DFT results

r2SCAN on HSE06 geometries predicts that Cu_Ge in rutile GeO₂ (charge -2, spin 1/2, about C2h symmetry, nucleus: Cu with 6 O at 1.95 to 2.05 Å, part of the defect and with the most spin) (remark: not checked against measurements; the sign means little, as η is near 1) has a quadrupole coupling eQVzz/h of ⁶³Cu of -128 MHz.